First-principles data

Compound & Case & Theory & Remark & Core-level O 1s binding-energy shift (relative to its element's mean in the defect-free film) [eV] \\
\hline
InGaZnO₄ in the amorphous state & O atom (of a hydroxyl; neighbours Ga at 1.91 Å (which has 4 O), In at 2.21 Å (6 O); H at 0.974 Å; 0.97 Å from the defect) at interstitial H (charge -1; as a hydroxyl; nearest metals Ga at 2.5 Å, Ga at 2.7 Å, In at 2.7 Å, Zn at 2.7 Å and Ga at 2.8 Å) & HSE06 ΔSCF on r²SCAN geometries & a learned potential made the glass; it may ionize in a larger cell; metals trap two of the electrons, and in HSE06 such forms are almost never as stable as charge +1; includes a lasting rearrangement of the glass; without the cell's charged background, about 0.2 eV higher per unit of positive charge & 1.64 \\